Simulation summary

According to DD-r2SCAN, the (H_{i} + V_{Hf}) complex in m-HfO2 (net magnetization 1 μB (q = -2), 0 μB (q = -3)) (remark: one charge is never the lowest (negative U); the carrier changes its orbital on the way; such barriers missed their lab check, and real ones can be far lower) has a classical electron-capture energy barrier from the crossing of the configuration-coordinate curves, initial charge -2 of 1.59 eV and a Marcus activation energy for electron capture by the defect in charge state -2 of 1.42 eV. According to DFT-r2SCAN, W on In's site next to interstitial F in InGaZnO4 in P2/m (with its cations ordered, on the In site with 6 O neighbours at a mean 2.19 Å, net spin 0 μB at charge +2 and 1 μB at charge +1, in a metastable form at charge +1) (remark: such barriers missed their lab check, and real ones can be far lower) has a classical electron-capture energy barrier from the crossing of the configuration-coordinate curves, initial charge +2 of 0.12 eV and a classical thermal barrier for hole capture from the 1D configuration-coordinate model, starting charge state +1 of 0.11 eV. At the DD-r2SCAN level, an As_{O} center in baddeleyite (ZrO2) (on O bonded to 3 Zr at 2.09 Å on average, magnetization 0 μB per cell at charge +1 and 1 μB per cell at charge 0, not the lowest-energy form at charge +1) (remark: it has rearranged away from the named sites; a lower electronic state was found; one charge is never the lowest (negative U); the carrier changes its orbital on the way; from an extrapolated curve; such barriers missed their lab check, and real ones can be far lower) shows a classical electron-capture energy barrier from the crossing of the configuration-coordinate curves, initial charge +1 of 0.03 eV. According to DFT-HSE06, the (V_{O} + Mg_{Si}) complex in α-quartz SiO2 in P3_221, no. 154 (spin state with total moment 1 μB for defect charge -1 and 0 μB for defect charge -2, metastable form of the defect at charge -2) (remark: such barriers missed their lab check, and real ones can be far lower) has a classical electron-capture energy barrier from the crossing of the configuration-coordinate curves, initial charge -1 of 0.05 eV, a Marcus activation energy for electron capture by the defect in charge state -1 of 0.08 eV and a nonradiative hole capture barrier in the Marcus approximation, charge state -2 before capture of 1.73 eV.